Task: estimate the r²SCAN result for B2 Fe5 in C2/c, no. 15.
Answer: formation energy -0.15 eV per atom

Q: What does r²SCAN give for Cd1 Pd1 in P4/mmm, no. 123?
A: The formation energy is -0.46 eV per atom.